epsilon-Mn, (0001) surface, 16.1 Å film
functional: DFT-PBE
remark: doubtful
DOS near E_F (about ±0.2 eV): 1.191 states/eV per atom

epsilon-FeSi-type NiSi, (001) surface, 9.0 Å film
functional: WC
DOS near E_F (about ±0.2 eV): 0.336 states/eV per atom

HfTi3N2 (Amm2), (010) surface, 6.9 Å film
functional: rev-vdW-DF2
DOS near E_F (about ±0.2 eV): 0.826 states/eV per atom

1T-TaS2, two-dimensional structure, 2 layers
functional: DFT-PBEsol
DOS near E_F (about ±0.2 eV): 0.491 states/eV per atom

TaSnS4 (P2/m), sheet, 2 layers
functional: PBE+D3(BJ)
DOS near E_F (about ±0.2 eV): 0.403 states/eV per atom

vanadium niobium nitride VNbN2 (P-6m2), (11-20) surface, 8.5 Å film
functional: DFT-PBEsol
DOS near E_F (about ±0.2 eV): 0.378 states/eV per atom
spin polarization near E_F: -6.07 %

TiSi (Fm-3m), (110) surface, 7.2 Å film
functional: DFT-PBE
DOS near E_F (about ±0.2 eV): 0.929 states/eV per atom

aluminum nitride AlN, film, in (001) orientation,, about 10 Å thick, with B for the outermost Al
functional: DFT-PBEsol
DOS near E_F (about ±0.2 eV): 0.104 states/eV per atom